Calculations on the (0001) surface of MnFe (R-3m) with r2SCAN yield a surface energy σ of 2.03 J/m2. With r2SCAN+DMFT at 600 K with a fixed double counting, paramagnetic, we obtain for Ba<sub>4</sub>TiNb<sub>3</sub>O<sub>12</sub> (Im-3m, #229) (double counting: fixed, bands: r2scan, kelvin: 600) a DMFT spectral gap in the paramagnetic state of 0.0 eV, a DMFT mass enhancement of 1.25, a Sommerfeld coefficient γ per formula unit from DMFT of 16.8 mJ/(mol K²), a maximum persistent local moment μ<sub>loc</sub> (one Cartesian component, paramagnetic DMFT) of 0.17 μB and a largest single-axis instantaneous local moment from dynamical mean-field theory of 1.45 μB. Calculations on CsYSn4S10 (P-1) with r2SCAN+rVV10 yield a K<sub>0</sub> of 31 GPa. With r2SCAN+U, we obtain for ZnCo<sub>2</sub>HfO<sub>6</sub> (P2<sub>1</sub>, #4) a volume of 10.1 Å^3/atom. Calculations on Co<sub>3</sub>In (Cmcm, #63) with r2SCAN yield a formation energy of 0.20 eV per atom. With r2SCAN, we obtain for Cs2CdGe4 (Pmmn) (no spin) a volume of 37.0 Å^3/atom. With r2SCAN, we obtain for Fe<sub>2</sub>P<sub>3</sub>O<sub>10</sub>Cl (Pc, #7) a volume of 15.1 Å^3/atom. Calculations on PdAl<sub>2</sub>O<sub>4</sub> (Imma, #74) with r2SCAN yield a volume of 10.2 Å^3/atom. Calculations on CsNiCoF6 (Imma) with r2SCAN+U yield a maximum atomic magnetic moment μ<sub>max</sub> of 3.13 μB, a volume magnetization μ<sub>0M</sub> of 0.17 T and a ferromagnetic stabilization energy relative to the lowest competing magnetic order of -59.6 meV per magnetic atom. With r2SCAN+U, we obtain for NiW2O6 (C2/m) a calculated band gap of 1.73 eV. Calculations on Gd<sub>2</sub>VO<sub>5</sub> (P2<sub>1</sub>/m, #11) with r2SCAN+U yield a magnetic moment of 0.00 Bohr magnetons per atom. With r2SCAN, we obtain for Cu<sub>4</sub>WO<sub>5</sub> (Cm, #8) a volume of 13.1 Å^3/atom. With r2SCAN, we obtain for Ca<sub>2</sub>RuIn (C2/m, #12) a formation energy of -0.27 eV per atom. Calculations on InTi<sub>3</sub>N<sub>5</sub> (P-1, #2) with r2SCAN yield a magnetic moment of 0.00 Bohr magnetons per atom. Calculations on Na<sub>2</sub>Mg(SO<sub>3</sub>)<sub>2</sub>·2H<sub>2</sub>O (P-1, #2) with r2SCAN+rVV10 yield a volumetric mass density of 2.35 g/cm^3, a signed distance to the hull of all other phases (positive above) of 55 meV atom⁻¹ and a cohesive energy of the solid of 4.15 eV per atom. Calculations on FePO4 (C2) with r2SCAN+U yield a calculated band gap of 2.83 eV. With r2SCAN, we obtain for Ba<sub>2</sub>(AsO<sub>4</sub>)F (C2/m, #12) a magnetic moment of 0.00 Bohr magnetons per atom. Calculations on Mn<sub>3</sub>Al<sub>2</sub>Si<sub>4</sub> (Cmcm, #63) with r2SCAN yield a volume of 12.9 Å^3/atom. With r2SCAN, we obtain for MnAl<sub>3</sub>Ge (Pmm2, #25) a volume of 16.1 Å^3/atom. Calculations on CaAs<sub>2</sub>P (P-1, #2) with r2SCAN yield a formation energy of -0.70 eV per atom. With DD-RSH-CAM with spin-orbit coupling, we obtain for ilmenite-type MgSnO3 (R-3) a calculated DD-RSH-CAM minimum direct gap minus fundamental gap of 0.23 eV. Calculations on the (001) surface of LiAgSn2F10·2H2O (P1) with r2SCAN yield a surface energy σ of 0.29 J/m2. With DD-RSH-CAM with spin-orbit coupling, we obtain for Sc<sub>3</sub>In<sub>3</sub>N<sub>2</sub>O<sub>2</sub>F<sub>20</sub> (P-1, #2) a calculated band gap of 8.77 eV. With r2SCAN, we obtain for Fe<sub>9</sub>Sn (P4/mmm, #123) (remark: the magnetic order is undecided) a maximum atomic magnetic moment μ<sub>max</sub> of 2.91 μB, a volume magnetization μ<sub>0M</sub> of 2.20 T, a magnitude of the spin polarisation of the Fermi-level density of states of 50 % and a ferromagnetic stabilization energy relative to the lowest competing magnetic order of 2 meV per magnetic atom. With r2SCAN, we obtain for W2NiCu (P-1) a calculated band gap of 0.00 eV. With r2SCAN, we obtain for Rb<sub>2</sub>ThIrO<sub>6</sub> (R3, #146) a volumetric mass density of 6.29 g/cm^3, a signed distance to the hull of all other phases (positive above) of 127 meV atom⁻¹ and a cohesive energy of the solid of 5.17 eV per atom. Calculations on LuTaRu<sub>4</sub>Sn<sub>2</sub>(113) (P4/mmm, #123) with r2SCAN yield a surface energy σ of 1.93 J/m2. Calculations on VMoCoAgZnSi (P1) with r2SCAN yield a volume of 13.4 Å^3/atom. With r2SCAN+rVV10, we obtain for BiRuF<sub>7</sub> (Pnnm, #58) a formation energy of -2.25 eV per atom. Calculations on Ge<sub>2</sub>ON<sub>2</sub> (C2/c, #15) with r2SCAN yield a volumetric mass density of 4.28 g/cm^3, a signed distance to the hull of all other phases (positive above) of 104 meV atom⁻¹ and a cohesive energy of the solid of 4.59 eV per atom. With r2SCAN+U+rVV10, we obtain for Cu<sub>2</sub>NiO<sub>3</sub> (Pmmn, #59) a volumetric mass density of 6.73 g/cm^3 and a signed distance to the hull of all other phases (positive above) of 29 meV atom⁻¹. Calculations on CaPd5C3 (P-3m1) with r2SCAN yield a magnetic moment of 0.00 Bohr magnetons per atom.